Computed values

| compound | case | theory | remark | a (fixed at the monolayer value) [angstrom] | layer-layer binding energy per vdW interface [meV Å⁻²] | electrostatic potential difference (vacuum above minus vacuum below) [mV] | out-of-plane 2D polarization (positive upward) [pC/m] |
|---|---|---|---|---|---|---|---|
| a 5-layer stack of MoS2 in AbA BcB CbC BcB CbC stacking | sites lettered from the bottom, anions in capitals | rev-vdW-DF2 | not checked against measurements | 3.163 | 22.74 | -63.1 | -0.559 |